Calculations on the (11-20) surface of Ba2N [R-3m] (11.8 Å film) with r2SCAN meta-GGA yield a mean NN distance of 2.542 Å, a z_max − z_min of the slab's atomic positions of 10.38 Å and a smallest interatomic separation of 2.481 Å.
Calculations on the (110) facet of CuP2 (copper diphosphide) [P21/c, #14] (10.6 Å slab) with r²SCAN+D3(BJ) yield an E_vac − EF of 4.75 eV.
Calculations on a two-dimensional structure of In2SeS [P3m1, #156] (1L) with PBE+D3(BJ) (remark: doubtful) yield an IP of 6.29 eV.
With DFT (PBE), we obtain for B1 zirconium nitride an E_form of -1.74 eV per atom. Measurements on it find a formation enthalpy of -87 kcal/mol, or -1.89 eV/atom (298 K).
Calculations on CaCdF4 [Pmmn, #59] with PBE0@PBE yield a theoretical band gap Eg of 6.99 eV.
With DFT (PBEsol), we obtain for GeBiTe2(11-20) surface [R-3m, #166] (6.2 Å slab) a mean NN distance of 2.961 Å, a z_max − z_min of the slab's atomic positions of 4.420 Å and a smallest interatomic separation of 2.865 Å.
With r²SCAN+rVV10, we obtain for beta-zirconium nitride chloride a hole effective mass (harmonic mean over directions) of 0.964 m_e.
With DFT (PBE), we obtain for a film, in (11-20) orientation, of NaBiS2 (sodium bismuth sulfide) (approximately 8 Å thick, {110} in cubic notation, with yttrium replacing the outermost bismuth) an IP of 5.01 eV.
With r2SCAN meta-GGA, we obtain for MnCo(11-20) surface [P-6m2, #187] (7.3 Å slab) (remark: doubtful) a density of states within about 0.2 eV of the Fermi energy of 1.850 states/eV per atom.
Calculations on ferroelectric orthorhombic hafnium oxide(100) surface (7.9 Å slab) with DFT (PBE) (remark: doubtful: the cells may differ in a second way, such as a distortion that only some of them made, so their differences needn't come from the stated change) yield a surface energy σ of 1.24 J/m².
Calculations on LiCrPBr(11-20) surface [P3m1, #156] (3.5 Å slab) with DFT (PBE) (remark: doubtful: it includes the strain energy of another functional's geometry) yield a surface energy σ of 0.43 J/m².
Calculations on a two-dimensional structure of HfSn4S10 [C2/m, #12] (N = 2 layers) with DFT-LDA (remark: doubtful: the k-mesh, or the interpolation on it, may be too coarse) yield an electron affinity of 5.86 eV.
With SevenNet-l3i5 (machine-learned potential), we obtain for Mg5S3Te2 [I-4m2, #119] a mean atomic volume of 27.2 Å^3/atom.
With DFT-LDA, we obtain for ScAlN2 [P4/mmm] a Debye characteristic temperature from elastic data of 1018 K.
Calculations on HfZr2TiSO7 [C2, #5] with MACE-MPA-0+D3(BJ) (machine-learned potential) yield a highest Gamma-point phonon wavenumber of the calculated cell of 738.1 cm⁻¹.
With DFT-LDA, we obtain for TiNbO4(100) surface [I-4m2, #119] (7.8 Å slab) (remark: doubtful: it includes the strain energy of another functional's geometry) a surface energy σ of 0.84 J/m².